Computed values

1. HI* → H* + I* on N(CH₃)₂-precovered Mo(110) (4.5 N(CH₃)₂/nm²), 1.12 nm² cell: harmonic transition-state theory on RPBE//rev-vdW-DF2 (remark: the layer rearranges into a higher form than its reference, and a lower one may exist; any barrier to entering the layer is left out; the saddle is mainly another motion than the bond's breaking) log10 of the reaction probability per collision from the gas (300 °C, if the layer doesn't block it) -9.7